We ran PBEsol on r2SCAN geometries on Ni substituting for W at the (112) coherent twin boundary in cubic W in Im3̄m (remark: not checked against measurements) and found that its ΔE_seg (site adjacent to the fault plane, nearest position, negative = segregation favored) is -0.125 eV and its E_seg at the most stable site near the fault, negative for binding is -0.585 eV.